Simulation summary

## the aqueous cleavage of the Si-Si bond of SiH2(SiH3)-SiH3 (a cluster model of silicon) by HO2⁻ (keeping its O-O bond), 3 further explicit waters, etchant at 1 mol/L, associative path
ωB97M-V/C-PCM//B3LYP-D4 results
remark: this method missed its lab check; rough, as its top isn't a saddle
ΔG‡ at 25 °C (maximum rise in G from the reactants or any prior minimum): 54.1 kJ mol⁻¹
base-10 logarithm of the per-bond Eyring rate in s⁻¹ at 25 °C and an etchant concentration of 1 mol L⁻¹: 3.3

## wet-etch reaction in which aqueous OH⁻ breaks the Si-Si bond of silicon modeled as a SiH2F-SiH3 cluster, 3 additional explicit water molecules, 1 M etchant, associative pathway, not the lowest path found
r2SCAN-D4/SMD//B3LYP-D4 results
remark: this method missed its lab check; rough, as a constrained structure stands in for a saddle
ΔG‡ at 25 °C (maximum rise in G from the reactants or any prior minimum): 35.1 kJ mol⁻¹

## cleavage of the Zr–O bond by NH3 in water for the Zr(OH)3-OZr(OH)3 cluster model of ZrO2, pathway with the entering group first bound to the metal, at 1 M etchant with 3 more explicit waters
PBE0-D3(BJ)/SMD//B3LYP-D4 results
remark: this method missed its lab check; the metal has fewer neighbors than in many solids, so may react far more easily than its film; the metal may hold too few waters; ωB97M-V's barriers on metals are below measured ones; forms with a further bridge, which can be much lower, were left out
ΔG‡ at 25 °C (maximum rise in G from the reactants or any prior minimum): 57.5 kJ mol⁻¹
base-10 logarithm of the per-bond Eyring rate in s⁻¹ at 25 °C and an etchant concentration of 1 mol L⁻¹: 2.7

## the aqueous cleavage of the In-N bond of InCl2(H2O)-NH2 (a cluster model of InN) by acid hydrolysis with H3O⁺, 3 further explicit waters, etchant at 1 mol/L, hydrolysis
r2SCAN-D4/SMD//B3LYP-D4 results
remark: this method missed its lab check; the metal has fewer neighbors than in many solids, so may react far more easily than its film; the metal may hold too few waters; ωB97M-V's barriers on metals are below measured ones
ΔG‡ at 25 °C (maximum rise in G from the reactants or any prior minimum): 60.0 kJ mol⁻¹
base-10 logarithm of the per-bond Eyring rate in s⁻¹ at 25 °C and an etchant concentration of 1 mol L⁻¹: 2.3